Computed values

TiOF2⁺ → TiOF⁺ + F (gas phase) by ωB97M-V//ωB97X-D3(BJ) (remark: not checked against measurements) → energy of dissociation at 0 K 2.67 eV
(100) face of copper with one antimony atom incorporated substitutionally in its first atomic layer by rev-vdW-DF2 → h_Sb above the clean-surface top atomic plane 0.65 Å, off-site relaxation distance of antimony 0.65 Å, Sb–Cu nearest-neighbour distance 2.66 Å, Bader effective charge of Sb 0.05 e, maximum displacement of the host atoms 0.07 Å
niobium–thallium neutral-atom pair in isolation, different orbitals for different spins, lowest state found by scalar-relativistic r2SCAN → difference between the numbers of majority- and minority-spin electrons at 2 Å 6, difference between the numbers of majority- and minority-spin electrons at 2.2 Å 6, difference between the numbers of majority- and minority-spin electrons at 2.4 Å 6, difference between the numbers of majority- and minority-spin electrons at 2.6 Å 6
bare wurtzite ZnO(10-10) surface, N atom (in C2H6N; bonded to 2 C, and to Zn of the surface) of the adsorbed product of the step Hf(NMe2)4 → Hf(NMe2)3* + NMe2*, surface concentration Γ = 0.75 nm⁻² by r2SCAN ΔSCF on r2SCAN+rVV10 geometries (remark: its lab check passed, but had no case like this; the product may have lower forms) → nitrogen 1s ionisation energy referred to the adsorbate-free surface's vacuum level after calibration against a single measured line 402.29 eV